- Ge-I, C interstitial (C_i), at the measured lattice, charge 0, atom: Ge with 4 Ge at 2.47 to 2.56 Å, 3.9 Å from the defect: PBEsol ΔSCF on r²SCAN geometries (remark: such values missed their lab check; the ground state's spin is unsure; one k-point can split like atoms by about 0.3 eV) ΔBE(Ge 2p) vs. defect-free bulk 0.02 eV